First-principles data

formula	system	functional	remark	result
AlMe2Cl adsorbed on fluorinated wurtzite ZnO(10-10), with 11.9 F per nm²	coverage 0.75 per nm², intact	RPA+rSE@PBEsol//r2SCAN+rVV10	not checked against measurements; counts from the monomer, though the vapour can be largely dimers; the surface is metastable, as it has a lower form; at best metastable, as a reacted form is lower in r2SCAN+rVV10; a bond of the surface opens	adsorption energy (negative if bound) -1.87 eV
BH3 adsorbed on fluorinated monoclinic HfO2(-111), with 18.3 F per nm²	coverage 0.76 per nm², intact	r2SCAN+rVV10	not checked against measurements; counts from the monomer, though the vapour can be largely dimers; the surface is metastable, as it has a lower form	adsorption energy (negative if bound) -0.82 eV
SiCl4 adsorbate on the Si termination of hexagonal MoSi2(10-11)	-	optB88-vdW//rev-vdW-DF2	the same calculation in rev-vdW-DF2 missed its lab check	adsorption energy E_ads (negative = bound) -0.54 eV; reaction energy to form it from the gases HCl, SiH4 and H2 -3.80 eV
PF3 on Rh(111) with 6.0 preadsorbed N atoms per nm²	1.01 nm² cell	RPBE//rev-vdW-DF2	the same calculation in rev-vdW-DF2 missed its lab check on clean surfaces; the layer rearranges into a lower form than its reference	adsorption energy E_ads (negative = bound) -0.99 eV; adsorption energy relative to that on the clean surface (positive = destabilized) 0.21 eV
HCl adsorbed on fluorinated bixbyite Y2O3(111) with 9.3 F per nm²	coverage 0.52 per nm², intact	rev-vdW-DF2//r2SCAN+rVV10	not checked against measurements; one of several forms of this termination; at best metastable, as a reacted form is lower in r2SCAN+rVV10; a bond of the surface opens	adsorption energy (negative if bound) -0.44 eV
Zr(NMe2)4 adsorbed on Si0.5Ge0.5(100), with OH on each dimer's Si and H on its Ge, on alternate sides of the row	coverage 0.82 per nm², intact	HSE06-D3//r2SCAN+rVV10	not checked against measurements; one random arrangement of the alloy; at best metastable, as a reacted form is lower in r2SCAN+rVV10	adsorption energy (negative if bound) -1.31 eV
HfCl4 adsorbed on bare Si(100), with buckled dimers (p(2×2))	coverage 0.85 per nm², intact	RPA@PBEsol//r2SCAN+rVV10	not checked against measurements; at best metastable, as a reacted form is lower in r2SCAN+rVV10	adsorption energy (negative if bound) -1.43 eV
(3-dimethylaminopropyl)dimethylindium adsorbed on hydroxylated α-Al2O3(0001), with 15.3 bridging OH per nm²	coverage 0.73 per nm², intact	rev-vdW-DF2//r2SCAN+rVV10	not checked against measurements	adsorption energy (negative if bound) -0.64 eV
SiI2 adsorbed on the Si/Ti-terminated Ti5Si3(0001) surface	-	optB88-vdW//rev-vdW-DF2	the same calculation in rev-vdW-DF2 missed its lab check; the program warned about an electronic state; some starts fell apart, so it may be short-lived	adsorption energy E_ads (negative = bound) -3.88 eV; reaction energy to form it from the gases HI, SiH4 and H2 -4.00 eV
aniline adsorbed on Ru(0001), with a quarter layer of O in hcp hollows (2×2)	coverage 0.99 per nm², intact	r2SCAN+rVV10	not checked against measurements	adsorption energy (negative if bound) -1.77 eV
adsorbed Br atom on the bare (110) surface of molybdenum	coverage 0.89 per nm²	vdW-DF2	the same calculation in r2SCAN+rVV10 missed its lab check	adsorption energy (negative if bound) -3.50 eV; adsorption energy with respect to 1/2 Br2(g) -2.45 eV
H2O adsorbed on a bare InAs(110) slab	coverage 0.64 per nm², intact	r2SCAN+rVV10	this method missed its lab check	adsorption energy (negative if bound) -0.88 eV
HF adsorbed on Si-terminated IrSi(011) (axes b < a < c)	-	rev-vdW-DF2	this method missed its lab check	adsorption energy E_ads (negative = bound) -0.32 eV
AlF2I adsorbate on Al-terminated γ-TiAl (110)	-	RPBE//rev-vdW-DF2	the same calculation in rev-vdW-DF2 missed its lab check	adsorption energy E_ads (negative = bound) -1.59 eV; formation energy referenced to solid Al and gas-phase HF, HI and H2 -4.82 eV
Hf(NMe2)4 adsorbed on hydroxylated hexagonal La2O3(0001), with 10.0 OH per nm²	coverage 0.83 per nm², intact	rev-vdW-DF2//r2SCAN+rVV10	not checked against measurements; one of several forms of this termination; the surface is metastable, as it has a lower form	adsorption energy (negative if bound) -1.70 eV
SiH3(NMe2) adsorbed on bare θ-TaN(0001), ending in Ta	coverage 1.12 per nm², intact	vdW-DF2	the same calculation in r2SCAN+rVV10 missed its lab check; the surface is metastable, as it has a lower form; at best metastable, as a reacted form is lower in r2SCAN+rVV10	adsorption energy (negative if bound) -2.40 eV